Computed values

When tetragonal Pb2ClF5 (I4mm) is calculated with optPBE-vdW, the formation enthalpy is -2.0 eV per atom.

When tetragonal Ti2W (I4/mmm) (-3% biaxial strain in the (001) plane) is calculated with vdW-DF2, the average volume per atom is 17 Å³/atom.

When tetragonal PtIrSi (P4/nmm) is calculated with MACE-MPA-0 (machine-learned potential), the formation enthalpy is -0.5 eV per atom.

When monoclinic Ag2CdGeSeTe3 (Cm) is calculated with HSE06 hybrid DFT, the average volume per atom is 31 Å³/atom.

When hexagonal K4Na2PAs (P-6m2) (on the lattice of K4Na2PSb) is calculated with r2SCAN meta-GGA, the frequency of the lowest Γ-point optical mode (negative values denote imaginary frequencies) is 59.39 1/cm.

When orthorhombic RuB2 (Pmmn) (+1.5% shear strain between [001] and [100]) is calculated with HISS, the frequency of the lowest Γ-point optical mode (negative values denote imaginary frequencies) is 166.2 1/cm.

We ran HSE06+D3 on trigonal Sr2TeI2 (P-3m1) (+2% biaxial strain in the (0001) plane) and found that its (0001) out-of-plane strain is -1.976 %.

We ran r2SCAN meta-GGA on hexagonal RhZn2Ga (P6_3/mmc) and found that its near-Fermi-level density of states (DOS, window half-width ≈ 0.2 eV) is 0.436 states/eV per atom.

We ran rigid-ion Morse (force field) on orthorhombic Ti3SnO8 (Immm) and found that its ω_max(Γ) of the simulation cell is 896.0 1/cm.

When trigonal Hf2TaW2N5 (P3m1) (on the lattice of Ti2TaW2N5) is calculated with r2SCAN meta-GGA, the mean nearest-neighbour (NN) spacing is 2.150 Å and the Hf-site bond length averaged over the 6 nearest neighbours is 2.221 Å.

We ran PET-MAD-S 1.6 (machine-learned potential) on rhombohedral CsNa2BiF6 (R3) and found that its formation enthalpy is -2.9 eV per atom.

When Sc2AlN3 (I4/mmm) is calculated with DFT (PBEsol), the average volume per atom is 10 Å³/atom.

When cubic NaSrAs (F-43m) is calculated with DFT (PBEsol), the static k value is 10.

We ran r2SCAN+SOC on ScTe (P4/nmm) and found that its formation enthalpy is -1.3 eV per atom.

When monoclinic TlLiMg3O4 (Cm) is calculated with DFT (PBEsol) (remark: without LO-TO splitting), the maximum zone-center phonon frequency (no LO-TO splitting) is 616 1/cm.

When hexagonal LaCuO2 (P6_3/mmc) (-0.5% biaxial strain in the (0001) plane) is calculated with AM05, the strain energy Es is 0.485 meV atom⁻¹ and the average in-plane normal stress (+ tensile, − compressive) is -0.874 GPa.